| Formula | Space group | Method | Result |
|---|---|---|---|
| VAlMgO4 | Imma | r2SCAN+U | density ρ 3.98 g/cm³ |
| Ca3Zn4Ga2 | C2/m | DFT (r2SCAN) | ΔE_f -0.35 eV per atom |